Calculated properties

| Crystal | Symmetry | System | Method | Remark | Result |
|---|---|---|---|---|---|
| Ti3Ga5 | Pmmm | substitutional Mn impurity at the Ti site (next to 8 Ga and 4 Ti), 1/12 substitution | DFT (r2SCAN) | - | cell length a 3.854 Å; unit-cell edge length b 3.968 Å; lattice constant c 8.046 Å; avg. dopant–NN distance (12 neighbors) 2.790 Å; ΔV_atom/V_atom -0.441 % |
| ilmenite-type NiTiO3(11-20) slab | - | 7.5 Å thin film | r²SCAN+rVV10 | not the ground state | largest local spin magnetic moment μ_spin 1.669 μB |
| V5Mo4Rh(101) slab | P4/mmm | 8.9 Å thin film | hybrid DFT (HSE06) | - | work function 3.5 eV |
| AgCuAl3 | I4mm | neutral Cu vacancy, 45-atom cell, from the pure elements | SG4 | doubtful: it includes the strain energy of another functional's geometry | E_form 0.8 eV |
| TaSn2S4Se2 | C2/m | sheet, 2 layers | HSE06+D3(BJ) | - | work function 5.4 eV |
| Ca3Ni4In4(001) slab | I-43m | 3.8 Å thin film | DFT-LDA | doubtful: it includes the strain energy of another functional's geometry | surface formation energy 1.3 J m-2 |
| CoAlF6 | R-3 | - | PET-OMat-S (machine-learned potential) | - | frequency of the lowest Γ-point optical mode (negative values denote imaginary frequencies) 108.7 cm-1 |
| ZrMo2O8 | C2/c | substitutional vanadium impurity at the Mo site, 1/8 substitution | DFT (PBEsol) | doubtful: the cell isn't fully relaxed | substitutional energy 1.2 eV |